Calculated properties

Task: estimate the DFT (PBEsol) result for a S-for-As substitution (SAs) (6-fold site) in a sheet of As2Te3 (diarsenic tritelluride) (1 in 12) (remark: doubtful).
Answer: total spin magnetic moment of the cell 0.472 Bohr magnetons and largest on-site spin moment 0.076 Bohr magnetons